Simulation summary

[hybrid DFT (HSE06)] IrPtNi3Al5 (space group P4mm), -1.2% biaxial strain in the (001) plane: calculated band gap Eg = 0.0 eV
[DFT (PBEsol)] Pt5Ti3 (space group P2/m): calculated band gap Eg = 0.0 eV
[hybrid DFT (HSE06)] Ca2MgHgSb4 (space group I-4m2): calculated band gap Eg = 0.0 eV
[r2SCAN+rVV10] NbPtS6Sn (space group P3m1): calculated band gap Eg = 0.0 eV